First-principles data

1. H2O adsorbed on Ru(10-15) precovered with 1.8 (Cp) per nm², 1.69 nm² cell: rev-vdW-DF2 net QTAIM charge on the adsorbate -0.03 e, Δφ on adsorption 0.03 eV, highest harmonic vibrational frequency of the adsorbate 3450 cm⁻¹